First-principles data

Compound; Symmetry; Functional; Remark; Highest optical phonon frequency at Γ [cm-1]
Bi5SbS4Te5; Cm; PET-OMat-S+D3(BJ) (machine-learned potential); without LO-TO splitting; 222
HfTaS3Se; Pm, No. 6; rVV10; without LO-TO splitting; 333